Ag2PaSbO6 [R3] by r2SCAN => volume 14.6 Å³ per atom
Sr2NdOsO6 [C2/m] by r2SCAN => volume 14.6 Å³ per atom